Calculations on Sc2AlF9 (No. 164) ((0001) in-plane biaxial strain of -0.8%) with r²SCAN yield an energy relative to the unstrained cell of 0.698 meV/atom and a mean in-plane stress, positive in tension of -0.956 GPa.

Calculations on Cd2MgSeTe2 (No. 44) with PET-OMAD-S (machine-learned potential) yield a shear modulus (Hill average) of 13.17 GPa, a Young's modulus (Hill average) of 35.74 GPa, a Poisson's ratio (Hill average) of 0.357, a longitudinal speed of sound in a polycrystal of 3.402 km/s, a transverse speed of sound in a polycrystal of 1.606 km/s and an elastic Debye temperature of 170.2 K.

Calculations on elpasolite Cs2LiLuCl6 with r²SCAN yield a density of 3.895 g/cm³, a mean distance to the nearest neighbour of 2.809 Å, a lattice constant a of 10.40 Å and a mean distance from the Lu site to its 6 nearest neighbours of 2.588 Å. Measurements on Cs2LiLuCl6 (Fm-3m) find a = 10.409 Å (elpasolite).

Calculations on half-Heusler HfPdSn ((111) in-plane biaxial strain of +2.4%) with GGA-PBEsol yield an energy relative to the unstrained cell of 17.71 meV/atom and a mean in-plane stress, positive in tension of 5.632 GPa.

With GFN1-xTB (tight binding), we obtain for 2H-WS2 (P63/mmc) (+2.4% shear strain between [0001] and [11-20]) (remark: doubtful: it relaxed to a cell whose proportions differ from the given one's by over 8%) an energy relative to the unstrained cell of 0.373 meV/atom and a shear stress of 0.288 GPa.

Calculations on ZnRuAs (No. 129) with MACE-MPA-0 (machine-learned potential) yield a formation energy of -0.2 eV/atom.

Calculations on Mg4S3Te (No. 160) with GGA-PBEsol yield a hole mass (harmonic mean over directions) of 0.441 m_e, a shear modulus (Hill average) of 15.73 GPa, a Young's modulus (Hill average) of 42.72 GPa, an elastic constant C11 of 77.78 GPa and an elastic constant C12 of 38.63 GPa.

Calculations on L12 VPd3 with r²SCAN (remark: not the ground state; without LO-TO splitting) yield a highest zone-center phonon of 211 cm-1.

With r²SCAN, we obtain for CsRbLa2O4 (P-6m2) (remark: without LO-TO splitting) a highest zone-center phonon of 434 cm-1.

With PBEsol+SOC, we obtain for MnHfF6 (No. 148) a magnetic moment of 0.6 μB/atom.

With SOGGA, we obtain for K2SnHfSe4 (P2/m) a formation energy of -1.1 eV/atom.

With LDA, we obtain for half-Heusler ZrPdSn ((111) in-plane biaxial strain of +2%) a calculated smallest direct gap of 0.891 eV.

With vdW-DF, we obtain for TiAuZnSn (No. 47) a density of states within about 0.2 eV of the Fermi level of 0.508 states/eV per atom and a mean Fermi velocity of 4.293 10⁵ m/s.

With GGA-PBEsol, we obtain for Mg2CdZn2Se5 (No. 119) an elastic constant C13 of 46.87 GPa, an elastic constant C33 of 72.13 GPa, an elastic constant C44 of 25.98 GPa, a Poisson's ratio (Hill average) of 0.343, a longitudinal speed of sound in a polycrystal of 4.187 km/s and a transverse speed of sound in a polycrystal of 2.046 km/s.

Calculations on Sn9Si (No. 82) with GAM yield a formation energy of 0.1 eV/atom.

Calculations on Zr3Cu (No. 123) with GGA-PBEsol yield a lowest optical phonon at the zone centre (negative if imaginary) of 105.2 cm⁻¹, a resistivity from phonons at 300 K (in the basal plane) of 36.47 μΩ cm, a resistivity from phonons at 300 K (along c) of 54.58 μΩ cm, an electron-phonon coupling constant λ of 0.488 and an electrons' mean free path at 300 K of 3.878 nm.